formula, system, functional, remark, mean out-of-plane polar shift between the cation and anion sublattices in the bulk [Å]
ferroelectric Pca2_1 ZrO₂(001) film sandwiched between W-terminated WN(0001) electrodes under short-circuit conditions, "single-domain slab with 8 cation planes, WN in the NiAs structure strained to fit it, atomically abrupt interfaces, polarization measured from the cubic fluorite structure", r2SCAN+rVV10, not checked against measurements, 0.29
VN(111)/Pca2_1-ZrO₂(111)/VN(111) junction in short circuit with V termination of both electrodes, "6 cation layers, rock-salt VN strained to match the film, abrupt interfaces, single domain, polarization referenced to cubic fluorite", r2SCAN+rVV10, not checked against measurements; the film became distorted at an interface, 0.17